Task: estimate the DFT (r2SCAN) result for YCoOs (Imma).
Answer: states at Fermi level with spin-orbit coupling 0.48 per eV per atom and cohesive energy with spin-orbit coupling 5.76 eV/atom

Task: estimate the DFT (r2SCAN) result for AgMnSe2 (P-3m1).
Answer: field gradient Vzz (Ag) -0.92 ×10²¹ V/m², field gradient's asymmetry (Ag) 0.00, field gradient Vzz (Mn) 0.55 ×10²¹ V/m², field gradient's asymmetry (Mn) 0.00, quadrupole coupling size (Mn) 4.39 MHz and highest NQR line (Mn) 1.32 MHz

Q: What does r²SCAN+rVV10 give for CaZrCl6 (C2/m)?
A: The mean Bader basin volume (Ca) is 13.3 Å³, the mean Bader basin volume (Zr) is 11.6 Å³ and the mean Bader basin volume (Cl) is 31.9 Å³.

Task: estimate the r²SCAN shifted to the HSE06 gap result for BaAsO2Cl (Cmcm).
Answer: refractive index at 589 nm (along a) 1.94, refractive index at 589 nm (along b) 1.85 and refractive index at 589 nm (along c) 2.01

Q: What does r²SCAN+rVV10 give for Pd3PtIn2Te6 (P-3m1)?
A: The absorption of a small sphere in water (400 to 700 nm) is 16 μm²/μm³ and the absorption of a small sphere in water (700 to 1350 nm) is 3.5 μm²/μm³.

Task: estimate the DFT (r2SCAN) result for Ba3Mg4Au4 (I-43m).
Answer: states at Fermi level with spin-orbit coupling 0.59 per eV per atom

Task: estimate the DFT (r2SCAN) result for Ti8Al4CO3 (P-3m1).
Answer: electrons per atom (filled shells, Ti 3d) 2.8, band centre from the Fermi level (filled shells, Ti 3d) -2.01 eV, electrons per atom (filled shells, Al 3p) 2.3, band centre from the Fermi level (filled shells, Al 3p) -2.97 eV, electrons per atom (filled shells, C 2p) 3.3 and band centre from the Fermi level (filled shells, C 2p) -3.48 eV

Task: estimate the r²SCAN+U result for Ca3CoAl4O10 (Pca21).
Answer: effective density of valence states at 300 K 4.3e+20 per cm³, distance to the next valence band of its spin 0.00 eV and distance to the valence top of the other spin 0.51 eV

Q: What does DFT (r2SCAN) give for Sr2RuGaN (P4/mmm)?
A: The mean Bader basin volume (Sr) is 18.7 Å³, the mean Bader basin volume (Ru) is 26.4 Å³, the mean Bader basin volume (Ga) is 32.9 Å³ and the mean Bader basin volume (N) is 13.1 Å³.

Task: estimate the DFT (r2SCAN) result for Zr3NiPt2Ga2Al (Amm2).
Answer: interband ε2 (3 eV) 16 and interband ε2 (5 eV) 12

Q: What does r²SCAN+U give for BiCoO3 (Pnma)?
A: The electrons per atom (filled shells, Bi 6s) is 1.8, the band centre from the valence band top (filled shells, Bi 6s) is -8.62 eV, the electrons per atom (filled shells, Bi 6p) is 1.3, the band centre from the valence band top (filled shells, Bi 6p) is -4.18 eV, the electrons per atom (filled shells, Co 3d) is 6.8 and the band centre from the valence band top (filled shells, Co 3d) is -5.07 eV.

Task: estimate the DFT (r2SCAN) result for TaNb3Ru2 (Cmmm).
Answer: states at the Fermi level 0.45 per eV per atom

Q: What does DFT (r2SCAN) give for Lu5Pb3 (P6_3/mcm)?
A: The electrons per atom (filled shells, Pb 6p) is 3.1 and the band centre from the Fermi level (filled shells, Pb 6p) is -2.53 eV.

Task: estimate the r²SCAN+U result for NaMgUBr6 (P-31c).
Answer: formation energy -1.75 eV per atom

Q: What does DFT (r2SCAN) give for Ba3CaCuSi6O17 (Ama2)?
A: The site moments (Cu) is 0.70 μB.

Task: estimate the DFT (r2SCAN) result for SrAuZnGe2 (I-4m2).
Answer: resistivity times mean free path along worst axis 21.1 ×10⁻¹⁶ Ω m²

Q: What does DFT (r2SCAN) give for ScPd5Ga2 (I4/mmm)?
A: The electrons per atom (filled shells, Sc 3d) is 1.7, the band centre from the Fermi level (filled shells, Sc 3d) is -2.62 eV, the electrons per atom (filled shells, Pd 4d) is 9.3, the band centre from the Fermi level (filled shells, Pd 4d) is -3.34 eV, the electrons per atom (filled shells, Ga 4s) is 1.0 and the band centre from the Fermi level (filled shells, Ga 4s) is -7.54 eV.

Q: What does DFT (r2SCAN) give for Sr2Pd2Al3 (C2/m)?
A: The absorption of a small sphere in water (400 to 700 nm) is 26 μm²/μm³ and the absorption of a small sphere in water (700 to 1350 nm) is 7.2 μm²/μm³.

Q: What does DFT (r2SCAN) give for SrGa3Al (I4mm)?
A: The nearest neighbours (Ga–Al) is 2.55 Å and the nearest neighbours (Sr–Ga) is 3.37 Å.

Task: estimate the DFT (r2SCAN) result for Mg2PdGa3 (P6_3/mmc).
Answer: resistivity times mean free path along worst axis 17.1 ×10⁻¹⁶ Ω m²

Task: estimate the r²SCAN+U shifted to the HSE06 gap result for GaCrF5 (Immm).
Answer: onset of direct absorption at 1 per μm 5.50 eV, calculated onset above band gap 1.84 eV, onset of direct absorption at 10 per μm 8.83 eV, direct absorption at 589 nm 0.00 per μm and efficiency of an ideal solar cell 0.5 μm thick by direct absorption 0.1 %

Q: What does DFT (r2SCAN) give for Sc5IrPt4 (P4/mmm)?
A: The nearest neighbours (Sc–Ir) is 2.81 Å and the nearest neighbours (Sc–Pt) is 2.83 Å.

Task: estimate the r²SCAN+U result for CuMgAuO4 (Imma).
Answer: calculated band gap 0.14 eV

Q: What does DFT (r2SCAN) give for Au2Sb3 (R-3m)?
A: The unscreened plasma energy of free electrons is 8.80 eV, the least unscreened plasma energy over polarisations is 8.64 eV, the lowest plasmon is 10.46 eV, the plasmonic quality −ε1/ε2 at 633 nm is 1.3, the sunlight absorbed by an opaque piece is 14 % and the daylight through a 10 nm film is 13 %.